DFT results

r2SCAN ΔSCF on r2SCAN+rVV10 geometries predicts that a C atom (in CF2O; bonded to 2 F and O, and to O of the surface) of reacted COF2 (turned into CHF2O2 (with OH from the slab, on Si)) on low-cristobalite SiO2 (101) facet terminated by single silanols at 4.9/nm² (coverage 0.61 per nm²) (remark: not checked against measurements; other products may be lower) has an EB(C 1s) − EB(C 1s of gaseous COF2, site bonded to O and 2 F) of -0.96 eV, an initial-state part of the C 1s shift (relative to C bonded to O and 2 F in gaseous COF2) of 0.62 eV and a final-state (screening) part of the C 1s shift (relative to C bonded to O and 2 F in gaseous COF2) of -1.58 eV.